When a 4-layer stack of BN in Ab Ca Ab Ba stacking (bottom-up stacking notation, uppercase anions) is calculated with rev-vdW-DF2 (remark: not checked against measurements), the spacing between the facing atomic planes of layers 1 and 2 (from the bottom) is 3.270 Å, the spacing between the facing atomic planes of layers 2 and 3 (from the bottom) is 3.260 Å and the spacing between the facing atomic planes of layers 3 and 4 (from the bottom) is 3.289 Å.
When a 5-layer stack of MoS2 in AbA BcB CbC BcB CbC stacking (sites lettered from the bottom, anions in capitals) is calculated with DFT-LDA (remark: not checked against measurements), the spacing between the facing atomic planes of layers 1 and 2 (from the bottom) is 2.894 Å, the spacing between the facing atomic planes of layers 2 and 3 (from the bottom) is 2.928 Å, the spacing between the facing atomic planes of layers 3 and 4 (from the bottom) is 2.929 Å and the spacing between the facing atomic planes of layers 4 and 5 (from the bottom) is 2.925 Å.
When a 5-layer stack of WS2 in AbA BcB AbA BcB CbC stacking (bottom-up stacking notation, uppercase anions) is calculated with DFT-LDA (remark: not checked against measurements), the spacing between the facing atomic planes of layers 1 and 2 (from the bottom) is 2.936 Å, the spacing between the facing atomic planes of layers 2 and 3 (from the bottom) is 2.942 Å, the spacing between the facing atomic planes of layers 3 and 4 (from the bottom) is 2.942 Å and the spacing between the facing atomic planes of layers 4 and 5 (from the bottom) is 2.948 Å.
When a 5-layer WSe2 slab with the stacking sequence AbA BcB AbA CaC AcA (bottom-up stacking notation, uppercase anions) is calculated with DFT-LDA (remark: not checked against measurements), the spacing between the facing atomic planes of layers 1 and 2 (from the bottom) is 3.079 Å, the spacing between the facing atomic planes of layers 2 and 3 (from the bottom) is 3.086 Å, the spacing between the facing atomic planes of layers 3 and 4 (from the bottom) is 3.089 Å and the spacing between the facing atomic planes of layers 4 and 5 (from the bottom) is 3.065 Å.
When a stack of MoSe2, WSe2 and WSe2 (bottom to top) in AbA CaC AcA stacking (sites lettered from the bottom, anions in capitals, strained to a common lattice) is calculated with optB86b-vdW (remark: not checked against measurements), the spacing between the facing atomic planes of layers 1 and 2 (from the bottom) is 3.179 Å and the spacing between the facing atomic planes of layers 2 and 3 (from the bottom) is 3.187 Å.
When a 3-layer stack of H-MoTe2 in AbA CaC AcA stacking (bottom-up stacking notation, uppercase anions) is calculated with rev-vdW-DF2 (remark: not checked against measurements), the spacing between the facing atomic planes of layers 1 and 2 (from the bottom) is 3.444 Å and the spacing between the facing atomic planes of layers 2 and 3 (from the bottom) is 3.403 Å.